First-principles data

wurtzite zinc(II) oxide (space group P6_3mc) by HSE03 => calculated minimum direct band gap 2.251 eV [expt.: band gap = 3.37 eV (wurtzite, bulk)]
GeSc2SeTe3 (space group Imm2), biaxially strained by +1.5% in the (100) plane by MACE-MPA-0 (machine-learned potential) => E_strain 3.304 meV per atom, average in-plane normal stress (+ tensile, − compressive) 1.186 GPa
Al4TeSe2S (space group P3m1), under +2.25% shear between [1-100] and [11-20] by HSE06 => calculated minimum direct band gap 2.020 eV
tungsten molybdenum nitride (WMo2N3) (space group P-3m1), (0001) plane strained biaxially by +1.6%, remaining dimensions unchanged by vdW-DF-cx => DOS within ~0.4 eV of E_F 0.478 states/eV per atom
TiNiGe2Si2 (space group C2) by PBE => mean atomic volume 15 Å³ per atom
magnesium zinc fluoride (MgZnF4) (space group Cmmm) by LDA => mean atomic volume 11 Å³ per atom
Hf2N2O (space group C2/m) by r2SCAN => mass per unit volume 11.35 g/cm³, mean nearest-neighbor separation 2.114 Å, unit-cell parameter a 13.59 Å, unit cell dimension b 3.239 Å, cell length c 8.124 Å, ∠(a, c) of the conventional cell 100.4 degrees
TaMoCo4 intermetallic (space group F-43m) by SevenNet-l3i5 (machine-learned potential) => wavenumber of the lowest-lying optical phonon at the Brillouin zone centre (negative if imaginary) 54.46 cm⁻¹